Computed values

At the ωB97M-V//r²SCAN+rVV10 level, AlCl3 adsorbed on an amorphous Al2O3 surface carrying 7.2 F per nm² (coverage 0.90 × 10¹⁴ cm⁻², molecular state) (remark: not checked against measurements; one small patch, and a learned potential made the glass; the surface is metastable, as it has a lower form; a bond of the surface opens) shows an E(adsorbate/surface) − E(surface) − ½E(Al2Cl6) of -1.28 eV.

According to r²SCAN+rVV10, the reaction AlCH3(g) → AlCH3* (adsorption of a growth species) on H-terminated GaN(0001) (θ(H) = 3/4, in-plane cell area 1.05 nm²) (remark: not checked against measurements) has an adsorption energy E(surface + adsorbate) − E(surface) − E(free adsorbate) of -3.02 eV.